Simulation summary

[r2SCAN + defect scattering theory] CoSi2 [Fm-3m], Sn on Co's site (remark: not checked against measurements): residual resistivity in the dilute limit = 4.91 μΩ cm per at.%
[RPBE + defect scattering theory] tantalum metal [Im-3m], substitutional Ru atom: residual resistivity in the dilute limit = 1.87 μΩ cm per at.%
[RPBE + defect scattering theory] molybdenum disilicide [I4/mmm], Ge on the Si site (remark: not checked against measurements; only the initial slope, as a whole at.% may add far less): residual resistivity in the dilute limit (averaged over directions) = 0.151 μΩ cm per at.%
[r2SCAN + defect scattering theory] nickel monoaluminide [Pm-3m], Pt on the Ni site (remark: not checked against measurements; spin-orbit coupling would change it): residual resistivity in the dilute limit = 0.912 μΩ cm per at.%